α-cristobalite SiO2(101) with 4.9 single silanols per nm², reaction O-WF5* + H2O2 → O-WF4(OOH)* + HF (co-reactant's ligand exchange; following O-H* + WF6 → O-WF5* + HF; the grafted W is bonded to one O of the surface), 1.63 nm² cell by rev-vdW-DF2//r2SCAN+rVV10 (remark: r2SCAN+rVV10 missed its lab check on barriers; a lower path may exist) => energy barrier measured from the adsorbed state 0.90 eV, energy of the transition state above the separated reactants 0.19 eV, ΔE‡_rev (adsorbed products) 0.01 eV, ΔE‡_overall, largest rise from any state to a subsequent one, desorption step included 0.99 eV
one F atom replacing one O atom in amorphous Ga-Zn oxide (Ga:Zn atomic ratio 2:1), O site, d(O–Ga) = 1.82, 1.84 Å and d(O–Zn) = 1.95 Å in the pristine structure, EF = E_CBM, chemical potentials from ½F2 and ½O2 by r2SCAN (remark: a learned potential made the glass; not checked against measurements; one site in one model; includes a lasting rearrangement of the glass) => formation energy at charge +1 -0.53 eV, formation energy at charge -1 0.64 eV
an isolated pair of neutral Rb and Sb atoms, lowest electronic state found by scalar-relativistic r2SCAN => ε_HOMO(R = 0.7 Å) -3.91 eV, ε_HOMO(R = 0.8 Å) -3.81 eV, ε_HOMO(R = 0.9 Å) -3.88 eV, ε_HOMO(R = 1 Å) -3.95 eV, ε_HOMO(R = 1.1 Å) -3.98 eV, ε_HOMO(R = 1.2 Å) -3.96 eV
decomposition of the HBr adsorbate to Br and H adatoms on molybdenum (321) by harmonic transition-state theory on rev-vdW-DF2 (remark: this method missed its lab check on barriers; the saddle is mainly another motion than the bond's breaking) => base-10 logarithm of the forward reaction rate constant in s⁻¹ at 200 °C 12.2, base-10 logarithm of the forward reaction rate constant in s⁻¹ at 300 °C 12.5, base-10 logarithm of the forward reaction rate constant in s⁻¹ at 400 °C 12.6, log10 of the reverse rate coefficient in s⁻¹ per surface site at 300 °C, for unit coverages of the reacting species -10.9, log10 of the reaction probability per gas-surface collision at 300 °C 0.0
bare (0001) face of ruthenium, reaction SiMe2(tBu)(NMe2) → C8H20NSi* + H* (by C-H scission; SiMe2(tBu)(NMe2) = (tert-butyl)(dimethylamino)dimethylsilane), 1.01 nm² surface unit cell by r2SCAN+rVV10 (remark: not checked against measurements) => ΔE, separated reactants → adsorbed products, annealed surface -2.22 eV
third transition state in the aqueous cleavage of the Si-Si bond of SiH2(OH)-Si(SiH3)2GeH3 (a cluster model of SiGe) by OH⁻, 3 further explicit waters, etchant at 1 mol/L, associative path; at this point: H transfer by B3LYP-D4/C-PCM => r(Si–Si_leaving) 4.070 Å, absolute value of the imaginary frequency 1595 1/cm
O⁻ formation from gas-phase VO(OH)⁻ by neutral loss of V(OH) by ωB97M-V//ωB97X-D3(BJ) (remark: not checked against measurements; unsure, as CCSD(T) disagrees) => energy change on dissociation at 0 K 6.06 eV
reaction TaCl3(OH)(g) + e⁻ → TaCl2(OH)⁺(g) + Cl⁻(g) + e⁻ by CCSD(T)//ωB97X-D3(BJ) (remark: not checked against measurements) => 0 K thermochemical threshold energy 7.85 eV
low-density a-InGaZnO4 model with ρ = 4.75 g·cm⁻³, O atom (bonded to 1 In, 1 Ga and 1 Zn; 2.69 Å from the defect) at interstitial H (charge -1; as a hydroxyl; nearest metals Ga at 2.4 Å, In at 2.5 Å, In at 2.6 Å, In at 2.8 Å and Ga at 3.0 Å) by LAK on r2SCAN geometries (remark: such values missed their lab check; a learned potential made the glass; it may ionize in a larger cell; metals trap two of the electrons, and in HSE06 such forms are almost never as stable as charge +1; the sign means little, as η is near 1) => ¹⁷O C_Q -4.92 MHz
amorphous TiO2 surface with an OH density of 4.1 nm⁻², reaction Ru(chd)(CO)3 → Ru(chd)(CO)2* + CO (Ru(chd)(CO)3 = tricarbonyl(1,3-cyclohexadiene)ruthenium), in-plane cell area 1.46 nm², pressure of the gas 10 Pa by transition-state theory on rev-vdW-DF2//r2SCAN+rVV10 (remark: this method missed its lab check on sticking probabilities; a lower path may exist; one patch of a glass that a learned potential made) => log10 of the net rate per site in s⁻¹ at 150 °C, ignoring competing reactions -12.7, log10 of the net rate per site in s⁻¹ at 250 °C, ignoring competing reactions -10.5, log10 of the net rate per site in s⁻¹ at 350 °C, ignoring competing reactions -8.9, log10 of the net rate per site in s⁻¹ at 450 °C, ignoring competing reactions -7.8
interstitial F at the Σ3 (111)[1-10] symmetric tilt grain boundary in CsCl-type RuAl, one solute atom per 0.62 nm² by RPBE (remark: not checked against measurements) => segregation energy at the most stable site, relative to an interstitial site in bulk RuAl (negative = favourable) -2.44 eV
amorphous In-Ga-Zn-O (In:Ga:Zn = 2:1:2), In atom (neighbours O at 2.06, 2.11, 2.27 and 2.46 Å; H at 1.70 Å; nearest metal Ga at 3.28 Å; 1.7 Å from the defect) at an O vacancy holding one H (charge -1; as H on metal; the missing O was bonded to 3 In and 1 Ga; nearest metals Ga at 1.6 Å, In at 2.2 Å, In at 2.4 Å, In at 2.5 Å and Ga at 3.4 Å) by r2SCAN (remark: not checked against measurements; a learned potential made the glass; it may ionize in a larger cell; metals trap two of the electrons, and in HSE06 such forms are almost never as stable as charge +1; includes a lasting rearrangement of the glass; without the cell's charged background, about 0.2 eV higher per unit of positive charge; with the core hole its sign may differ) => ΔEB(In 1s, initial state) with respect to the pristine-film In average 0.00 eV, initial-state In 1s core-level shift (CLS) from the same atom's binding energy in the pristine structure -0.35 eV
(10-14) NiCl2 surface, reaction Ni(OH)* + Cl* → Ni vacancy + NiCl(OH)(g) at a top Ni atom (originally bonded to 5 Cl), surface unit cell of 1.44 nm² by r2SCAN+rVV10 (remark: not checked against measurements) => energy to desorb the etch product 3.93 eV
α-gallium(III) oxide (R-3c, #167), Cr(Ga) defect by HSE06 (remark: this method missed its lab check) => most positive stable charge state 3 e, lowest stable defect charge state 0.00 e
isolated Fe⁰–Au⁰ atom pair, putative electronic ground state by scalar-relativistic r2SCAN => energy gap between the two lowest electronic configurations found at 1.2 Å 0.54 eV, energy gap between the two lowest electronic configurations found at 1.3 Å 0.95 eV, energy gap between the two lowest electronic configurations found at 1.4 Å 0.41 eV, energy gap between the two lowest electronic configurations found at 1.5 Å 0.10 eV, energy gap between the two lowest electronic configurations found at 1.6 Å 0.26 eV, energy gap between the two lowest electronic configurations found at 1.8 Å 0.77 eV
dissociative attachment process e + RuOF4 → O⁻ + RuF4 in the gas phase by ωB97M-V//ωB97X-D3(BJ) (remark: not checked against measurements; unsure, as CCSD(T) disagrees) => 0 K thermochemical threshold energy 1.74 eV